Ti2SiGe (No. 6) | RPA@r2SCAN | ΔE_mix vs. Cmcm TiSi and Cmcm TiGe: 8.872 meV per atom